Simulation summary

With r2SCAN meta-GGA, we obtain for In4SbAs3Sn4S4 (space group R3m) a unit-cell parameter a of 9.388 Å, a lattice parameter c of 17.79 Å, a density ρ of 5.168 g/cm3 and a mean nearest-neighbour distance of 2.660 Å.
Calculations on MgCd4Zn2Te7 (space group Imm2) with r2SCAN meta-GGA yield a unit-cell parameter a of 4.523 Å, a unit-cell edge length b of 4.527 Å, a lattice parameter c of 45.17 Å, a density ρ of 5.378 g/cm3, a mean nearest-neighbour distance of 2.758 Å and a shortest Zn–X distance (X in the first shell) of 2.681 Å.
Calculations on the Ti-Au-Zn compound TiAu4Zn3 (space group P4/mmm) with DFT (PBEsol) yield a unit-cell parameter a of 4.475 Å, a lattice parameter c of 6.262 Å, a density ρ of 13.67 g/cm3 and a mean nearest-neighbour distance of 2.730 Å.
With r2SCAN+D3(BJ), we obtain for B2Br3I3 (space group P-6) (at 3 GPa) a unit-cell parameter a of 6.456 Å, a lattice parameter c of 6.390 Å, a density ρ of 4.622 g/cm3 and a mean nearest-neighbour distance of 1.997 Å.
Calculations on MoH3F3 (space group R3m) (at 8 GPa) with HSE06+D3 yield a unit-cell parameter a of 6.323 Å, a lattice parameter c of 4.675 Å, a density ρ of 4.799 g/cm3, a mean nearest-neighbour distance of 1.758 Å, a shortest F–X distance (X in the first shell) of 2.057 Å and a distance from fluorine to the furthest atom in its first coordination sphere of 2.137 Å.
Calculations on barium indium germanide (Ba3In2Ge4) (space group C2/m) with r2SCAN meta-GGA yield a unit-cell parameter a of 13.37 Å, a unit-cell edge length b of 4.454 Å, a lattice parameter c of 9.475 Å, a density ρ of 5.875 g/cm3, a mean nearest-neighbour distance of 2.908 Å and a cell angle beta (conventional cell) of 110.9 deg.
With rev-vdW-DF2, we obtain for RhSeSO8 (space group Cm) (P = 8 GPa) a unit-cell parameter a of 9.161 Å, a unit-cell edge length b of 5.853 Å, a lattice parameter c of 4.673 Å, a density ρ of 4.635 g/cm3, a mean nearest-neighbour distance of 1.615 Å and a shortest O–X distance (X in the first shell) of 1.422 Å.
With r2SCAN+D3(BJ), we obtain for CuZnAlO3 (space group P3m1) a unit-cell parameter a of 2.882 Å, a lattice parameter c of 7.953 Å, a density ρ of 5.920 g/cm3 and a mean nearest-neighbour distance of 1.981 Å.
With DFT (PBEsol), we obtain for CmPd3 (space group Pm-3m) a unit-cell parameter a of 4.089 Å, a density ρ of 13.76 g/cm3, a mean nearest-neighbour distance of 2.891 Å, a shortest Pd–X distance (X in the first shell) of 2.891 Å and a distance from palladium to the furthest atom in its first coordination sphere of 2.891 Å.
With r2SCAN+D3(BJ), we obtain for AsSe2 (space group C2/m) (P = 2 GPa) a unit-cell parameter a of 14.71 Å, a unit-cell edge length b of 3.808 Å, a lattice parameter c of 5.538 Å, a density ρ of 5.432 g/cm3, a mean nearest-neighbour distance of 2.373 Å and a shortest Se–X distance (X in the first shell) of 2.371 Å.
With HSE06 hybrid DFT, we obtain for Na2Ba2UO2S4 (space group P-1) (+3.6% uniaxial strain along [001]) a unit-cell parameter a of 6.339 Å, a unit-cell edge length b of 6.753 Å, a lattice parameter c of 7.075 Å, a density ρ of 4.560 g/cm3, a mean nearest-neighbour distance of 2.453 Å and a shortest O–X distance (X in the first shell) of 1.847 Å.
With r2SCAN meta-GGA, we obtain for CsCl-type lead selenide (P = 2 GPa) a unit-cell parameter a of 3.722 Å, a density ρ of 9.216 g/cm3, a mean nearest-neighbour distance of 3.223 Å, a shortest Pb–X distance (X in the first shell) of 3.223 Å, a distance from lead to the furthest atom in its first coordination sphere of 3.223 Å and a volume strain εV of -3.373 %. Experiment gives PbSe (Fm-3m) at ambient pressure a density of 8.15 g/cm³ (300 K).